Li₇VN₄ (P4₂/nmc, #137) was studied in r2SCAN meta-GGA, where its gap slope with pressure equals 24.1 meV/GPa, its theoretical gap slope with log volume equals -2.01 eV, its theoretical least direct gap slope with log volume equals -2.01 eV and its hydrostatic bulk modulus equals 83.4 GPa.
Within r2SCAN meta-GGA, Ba₂CuZnSb₂F₁₄ (C2/c, #15) is found to have a gap slope with pressure of -93.6 meV/GPa, a theoretical gap slope with log volume of 3.11 eV, a theoretical least direct gap slope with log volume of 3.11 eV, a log moment slope with log volume of 0.07 and a hydrostatic bulk modulus of 33.2 GPa.
Within r2SCAN meta-GGA, Cs₂CO₃ (P2₁/c, #14) is found to have a gap slope with pressure of 211 meV/GPa, a theoretical gap slope with log volume of -4.45 eV, a theoretical least direct gap slope with log volume of -4.80 eV and a hydrostatic bulk modulus of 21.1 GPa.
Within r2SCAN meta-GGA, ErSF (P4/nmm, #129) (remark: 4f levels left out) is found to have a gap slope with pressure of -25.6 meV/GPa, a theoretical gap slope with log volume of 3.12 eV, a theoretical least direct gap slope with log volume of 3.12 eV and a hydrostatic bulk modulus of 122 GPa.
Within r2SCAN+U, MnRhTaO₆ (P4₂nm, #102) is found to have a gap slope with pressure of 21.2 meV/GPa, a theoretical gap slope with log volume of -5.22 eV, a theoretical least direct gap slope with log volume of -5.43 eV, a log moment slope with log volume of 0.80 and a hydrostatic bulk modulus of 246 GPa.
Within r2SCAN meta-GGA, RhGeF₆ (P-1, #2) is found to have a gap slope with pressure of -11.4 meV/GPa, a theoretical gap slope with log volume of 0.42 eV, a theoretical least direct gap slope with log volume of 0.75 eV, a log moment slope with log volume of 0.17 and a hydrostatic bulk modulus of 36.5 GPa.
Ba2GaSbS5 (Pnma) was studied in r2SCAN+rVV10, where its gap slope with pressure equals -74.1 meV/GPa, its theoretical gap slope with log volume equals 2.49 eV, its theoretical least direct gap slope with log volume equals 2.59 eV and its hydrostatic bulk modulus equals 33.6 GPa.
Within r2SCAN+U, AgNiF₃ (Cmcm, #63) is found to have a gap slope with pressure of 5.7 meV/GPa, a theoretical gap slope with log volume of -0.50 eV, a theoretical least direct gap slope with log volume of -1.01 eV, a log moment slope with log volume of 0.02 and a hydrostatic bulk modulus of 87.9 GPa.
Within r2SCAN meta-GGA, SrSn(AsO₄)₂ (C2/m, #12) is found to have a gap slope with pressure of 61.8 meV/GPa, a theoretical gap slope with log volume of -3.25 eV, a theoretical least direct gap slope with log volume of -2.88 eV and a hydrostatic bulk modulus of 52.5 GPa.
Within r2SCAN meta-GGA, BaIrO₄ (P-1, #2) is found to have a gap slope with pressure of 27.7 meV/GPa, a theoretical gap slope with log volume of -1.64 eV, a theoretical least direct gap slope with log volume of -1.65 eV, a log moment slope with log volume of -0.16 and a hydrostatic bulk modulus of 59.2 GPa.
Hg₃ZrSe₂Br₆ (P2₁/c, #14) was studied in r2SCAN+rVV10, where its gap slope with pressure equals -34.3 meV/GPa, its theoretical gap slope with log volume equals 0.80 eV and its hydrostatic bulk modulus equals 23.3 GPa.
CaLaO₂(O₂) (Cm, #8) was studied in r2SCAN meta-GGA, where its gap slope with pressure equals -59.4 meV/GPa, its theoretical gap slope with log volume equals 3.57 eV, its theoretical least direct gap slope with log volume equals 4.56 eV, its log moment slope with log volume equals 0.06 and its hydrostatic bulk modulus equals 60.2 GPa.